{"compound": "Hf1 Mn4 W1", "space_group": "F-43m, No. 216", "system": "+3% uniaxial strain along [111]", "method": "PET-OMAD-S (machine-learned potential)", "cell volume per atom [Å3/atom]": 12.8}
{"compound": "Pb2 S3", "space_group": "P21/c, No. 14", "method": "PBEsol", "cell volume per atom [Å3/atom]": 24.9}
{"compound": "Ga2 Hg2 Sr1", "space_group": "P4/nmm, No. 129", "system": "-2% biaxial strain in the (110) plane", "method": "PBEsol", "cell volume per atom [Å3/atom]": 22.8}
{"compound": "hexagonal SrNiO3", "space_group": "P63/mmc", "system": "+2.4% biaxial strain in the (11-20) plane", "method": "PBEsol", "cell volume per atom [Å3/atom]": 12.1}